At the r²SCAN level, the (11-1) surface of PbHfO4 (space group P2/c) shows a surface energy of 1.1 J/m2.
According to r²SCAN, the hafnium pyroarsenate (100) surface (space group #205) has a surface energy of 0.7 J/m2.
According to r²SCAN, the (121) surface of GdTiO3 (space group Pnma) has a surface energy of 1.4 J/m2.
At the r²SCAN level, the (010) surface of Pd16B3 (space group C2/c) shows a work function of 5.0 eV.
At the r²SCAN level, Hf₆C₂N₅ (space group #166) shows a net magnetic moment of 0.0 μB/atom.
According to r²SCAN+rVV10, a neutral O-site vacancy in SrLaMgFeO₆ (space group #146) (O-rich) has a formation energy of 2.4 eV.
At the the study of a defect (r²SCAN+rVV10, against HSE06's band edges) level, H at an interstitial site in Zn₂SnSiAs₄ (space group #82) shows a defect's formation energy in mid-gap, under the growth that favours it of 1.82 eV.
According to HSEsol, Cu₁₆Hg₈Si₇PoTe₃₂ (space group #111) has a calculated band gap of 0.7 eV.
At the r²SCAN level, OsAsP (space group #61) shows a net magnetic moment of 0.0 μB/atom.
According to r²SCAN+rVV10, Ba₅Ga₂ (space group #72) has a formation energy of -0.3 eV/atom.
At the r²SCAN level, the YHf₂Re₆ (130) surface (space group #63) shows a work function of 3.7 eV.
According to HSE06, Ba₂(PO₄)I (space group #140) has a calculated least direct gap of 4.71 eV.